Calculated properties

crystal; symmetry; case; theory; remark; result; measured
perovskite-type LaRh3B; -; P substituting for B, site fraction 1/8; RPBE; doubtful; density of states within about 0.4 eV of the Fermi level 0.466 states/eV per atom; -
Sc3GaN4; No. 139; -; HSE06; -; calculated band gap 1.66 eV; -
Ag9In2Sn; No. 10; Li substituting for Ag (site 4 of 4), site fraction 1/18; PBE; doubtful: it includes the strain energy of another functional's geometry; substitution energy -0.76 eV; -
Zr2O2STe; No. 4; -; MACE-MPA-0 (machine-learned potential); -; bulk modulus 113 GPa; -
HfCoNiSi2; No. 119; (100) surface, 3.7 Å thick film; RPBE; doubtful: it includes the strain energy of another functional's geometry; surface energy 2.12 J/m²; -
InGaP2; P3m1; Cd substituting for In (site 3 of 3), 1 in 9; PBE; doubtful; "net spin moment of the cell 0.367 μB; largest spin moment on one atom 0.026 μB"; -
rocksalt tantalum carbide; No. 225; (110) surface, 11.0 Å thick film; RPBE; -; work function 3.89 eV; TaC (Fm-3m): work function 3.8 eV
IrCoSi4; R-3m; (11-20) surface, 7.7 Å film; PBE; doubtful: it includes the strain energy of another functional's geometry; surface energy 1.44 J/m²; -